compound & symmetry & system & theory & remark & result \\
\hline
the gas-phase reaction Nb(OMe)5 + H2O → Nb(OH)(OMe)4 + MeOH & - & - & PBE0-D3(BJ) & not checked against measurements; the saddle lies below the separated products; the reactants first form a complex; the barrier from the reactants' complex may be much higher & HTS − ΣH(separated reactants) at 298 K, one step -19.8 kJ mol⁻¹; single-step activation entropy from isolated reactants at T = 298 K, p = 1 bar -167 J/(mol K) \\
MoCl5 adsorbed on Mo/Si-terminated tetragonal MoSi2(110) & - & - & rev-vdW-DF2 & - & closest Mo(ads)–Si(surf) contact 2.53 Å; nearest-neighbor distance from adsorbate Mo to surface Mo 3.12 Å; closest Cl(ads)–Si(surf) contact 2.69 Å; closest Cl(ads)–Mo(surf) contact 2.44 Å; longest Mo–Cl bond in the adsorbed species 2.56 Å \\
appearance of F⁺ from gaseous WSF under electron impact (co-products: WS + 2 e⁻) & - & - & r²SCAN-D4//ωB97X-D3(BJ) & not checked against measurements; a ground state's spin is unsure & 0 K thermochemical threshold energy 24.00 eV \\
amorphous InGaZnO4 generated with a cooling rate of 3 K/ps & - & O atom (bonded to 1 In, 1 Ga and 2 Zn at 1.86 to 2.15 Å), no defects, quench #3 & r²SCAN with semicore states & such values missed their lab check; a learned potential made the glass & ¹⁷O NMR quadrupolar coupling parameter C_Q 2.83 MHz \\
free pair of neutral hydrogen and scandium atoms & - & minimum-energy electronic state among those found & scalar-relativistic r²SCAN & - & energy gap between the two lowest electronic configurations found at 0.05 Å 0.02 eV; energy gap between the two lowest electronic configurations found at 0.07 Å 0.06 eV; energy gap between the two lowest electronic configurations found at 0.1 Å 0.21 eV; energy gap between the two lowest electronic configurations found at 0.125 Å 0.18 eV; energy gap between the two lowest electronic configurations found at 0.15 Å 0.14 eV; energy gap between the two lowest electronic configurations found at 0.2 Å 0.26 eV \\
a shorted capacitor of tetragonal (P4mm) PbZr0.5Ti0.5O3 (001) between SrO-ended SrNbO3(001) electrodes & - & 17 cation planes thick, ending in (Zr,Ti)O2, ordered alloy, cubic perovskite SrNbO3 strained to fit the film, abrupt single-domain model, at the interface that the polarization points away from & r²SCAN+rVV10 & not checked against measurements & density of atomic contacts across the interface between film-side O and electrode-side Sr 25.2 per nm²; shortest distance from a film oxygen atom to an electrode strontium atom 2.53 Å; average O(film)–Sr(electrode) contact distance 2.53 Å; density of atomic contacts across the interface between film-side Zr and electrode-side Sr 12.6 per nm²; shortest distance from a film zirconium atom to an electrode strontium atom 3.41 Å; average Zr(film)–Sr(electrode) contact distance 3.41 Å \\
P6_3mc GaN with a substitutional O_N concentration of 9.2×10²⁰ cm⁻³ (2.08% of N sites) & - & without spin-orbit coupling, periodic arrangement of neutral dopant atoms, undoped bulk r2SCAN cell dimensions & LAK on r²SCAN geometries & not checked against measurements & dopant-induced VB edge shift (host-core reference) -0.045 eV; band-unfolding weight of the VBM state 97 %; O contribution to the valence band maximum 0.4 %; conduction-band shift ΔEc relative to the undoped crystal, aligned at the host cores -0.145 eV; unfolded spectral weight of the conduction band minimum 97 %; proportion of the CBM wavefunction residing on O 1.7 % \\
added Mo atom in a-GeO2 & - & charge state 0, averaged over the lowest-energy site in each cell & r²SCAN & a learned potential made the glass & q_Bader(Mo) 2.30 e; total magnetization 2 μB \\
NbP & I41md & free-standing 0.49 nm diameter [100] nanowire, 4 atoms per repeat, as Nb2P2, 300 K, current along the wire & r²SCAN & not checked against measurements & ballistic conductance Gb with EF shifted by -0.2 eV 0.867 G₀; ballistic conductance Gb with EF shifted by -0.1 eV 0.0939 G₀; ballistic conductance Gb with EF shifted by +0.1 eV 0.199 G₀; ballistic conductance Gb with EF shifted by +0.2 eV 1.14 G₀ \\
indium phosphide & - & cadmium replacing indium, defects of charge -1 at 1 × 10²⁰ cm⁻³, no scattering by free electrons or holes & HSE06 (partly with r²SCAN force constants) + T-matrix and Boltzmann transport & the same calculation in r2SCAN missed its lab check on dopants that give free carriers; the defect's scattering is probably a little low & lattice thermal conductivity at 300 K with defect scattering from force-constant changes only 48.9 W/(m K) \\
cleavage of the AsOCl–Cl bond in gas-phase AsOCl2 & - & - & CCSD(T)//ωB97X-D3(BJ) & not checked against measurements & bond dissociation energy at 0 K 1.14 eV \\
MoO2(HBr)NBr adsorbed on Mo/N-terminated β-Mo2N(001) & - & - & optB88-vdW//rev-vdW-DF2 & the same calculation in rev-vdW-DF2 missed its lab check & reaction energy of formation from solid molybdenum and the gases HBr, NH3, H2O and H2 -4.66 eV \\
wurtzite-structure AlN containing 12.5 at.% indium and 12.5 at.% yttrium relative to total cations & - & relaxed lattice parameters and positions (zero stress), one Al36In6Y6N48 SQS, no configurational averaging & GGA-PBEsol & not checked against measurements & unit-cell edge length a 3.248 Å; unit-cell edge c 5.151 Å \\
silicon & - & hydrogen–sulfur complex (H_i–S_Si), μ_tot(q = +1) = 0 μB, μ_tot(q = 0) = 1 μB & HSE & depends on the cell's size & ΔQ in the one-dimensional configuration coordinate diagram (+1/0) 0.54 amu^½ Å; largest shift in atomic position between the relaxed +1 and 0 charge states 0.03 Å \\
adsorbed O atom on F-precovered Mo(110), F precoverage 10.7 × 10¹⁴ cm⁻² & - & slab cell with a surface area of 1.12 nm² & rev-vdW-DF2 & this method missed its lab check on clean surfaces; the layer has a lower arrangement that the search missed & formation energy w.r.t. H2O(g) + H2(g) -1.58 eV; ΔΔE_ads vs. clean surface (positive = weaker binding) 0.24 eV \\
a single Au adatom on bare α-quartz SiO2(0001), closed by siloxane bridges & - & - & GGA-PBEsol & the same calculation in r2SCAN+rVV10 missed its lab check on metal adatoms & adatom adsorption energy, E_ads = E(slab+atom) − E(slab) − E(atom) -0.069 eV \\
LaRu2Si2 & I4/mmm & r2SCAN structure & LAK & - & vF (Fermi-surface average) 6.07 ×10⁵ m/s \\
amorphous phase of In-Ga-Zn-O with 2:1:3 cation stoichiometry & - & In atom (bonded to 4 O; to 5 O without the defect; 2.53 Å from the defect) at an O vacancy holding two H (charge +2; as one H on metal and a hydroxyl; the missing O was bonded to 1 In and 3 Zn; nearest metals Zn at 1.7 Å, Zn at 2.2 Å, Zn at 2.2 Å, In at 2.5 Å and Zn at 3.0 Å) & r²SCAN & such values missed their lab check, which had only other elements; a learned potential made the glass & quadrupole coupling constant C_Q of ¹¹⁵In 435 MHz; η (EFG) 0.78 \\
VO(OH)⁺ + O + 2e⁻ channel in electron ionization of gaseous VO2(OH) & - & - & ωB97M-V//ωB97X-D3(BJ) & not checked against measurements; unsure, as CCSD(T) disagrees & 0 K thermochemical threshold energy 13.42 eV \\
S-doped wurtzite ZnO (2.08% anion substitution) & - & fully relaxed Zn48O47S supercell, single-domain & r²SCAN+rVV10 & - & clamped-ion piezoelectric constant e33 -0.68 C/m²; internal-strain part of the piezoelectric stress constant e33 1.99 C/m²; clamped-ion C33 310 GPa \\
a 5-layer stack of MoS2 in AbA BaB AbA BaB AbA stacking & - & sites lettered from the bottom, anions in capitals & r²SCAN+rVV10 & - & separation of the closest atomic planes of layers 1 and 2 (numbered bottom to top) 3.115 Å; separation of the closest atomic planes of layers 2 and 3 (numbered bottom to top) 3.107 Å; separation of the closest atomic planes of layers 3 and 4 (numbered bottom to top) 3.107 Å; separation of the closest atomic planes of layers 4 and 5 (numbered bottom to top) 3.115 Å \\
Ru(0001) with a quarter monolayer of atomic oxygen adsorbed at hcp hollows in a (2×2) arrangement & - & surface Ru atom (bonded to 9 Ru, and to I and Hf of the adsorbate; 1.1 Å below the adsorbate-free surface's top heavy atom; one of 2 alike) beside intact adsorbed HfI4, θ = 0.99 nm⁻² & r²SCAN ΔSCF on r²SCAN+rVV10 geometries & its lab check passed, but had no case like this; partly dissociated, with a bond stretched by over 18%; a bond of the surface opens & binding energy Eb of the ruthenium 3d5/2 level with respect to the Fermi energy after calibration to one experimental line 279.71 eV; Ru 3d5/2 chemical shift referenced to the substrate's own Ru 3d5/2 line -0.28 eV; initial-state Ru 3d5/2 chemical shift referenced to the substrate signal -0.25 eV; final-state (screening) contribution to the Ru 3d5/2 binding energy shift from the substrate line -0.03 eV \\
Pd5ZnP & P4/mmm, tetragonal & - & LAK & not checked against measurements & ballistic conductance per unit area across the (001) plane 0.539 ×10¹⁵ S/m²; ballistic conductance per unit area across the (100) plane 0.420 ×10¹⁵ S/m²; ballistic conductance per unit area across the (110) plane 0.462 ×10¹⁵ S/m²; ballistic conductance per unit area across the (101) plane 0.484 ×10¹⁵ S/m²; ballistic conductance per unit area across the (111) plane 0.487 ×10¹⁵ S/m²; mean ballistic G/A, averaged over all planes 0.491 ×10¹⁵ S/m² \\
La3Pd4Si4 & Immm, orthorhombic & r2SCAN-relaxed structure, a < b < c & r²SCAN & - & ballistic conductance per unit area across the (001) plane 0.292 ×10¹⁵ S/m²; ballistic conductance per unit area across the (100) plane 0.517 ×10¹⁵ S/m²; ballistic conductance per unit area across the (010) plane 0.466 ×10¹⁵ S/m²; ballistic conductance per unit area across the (110) plane 0.489 ×10¹⁵ S/m²; ballistic conductance per unit area across the (101) plane 0.516 ×10¹⁵ S/m²; ballistic conductance per unit area across the (011) plane 0.464 ×10¹⁵ S/m² \\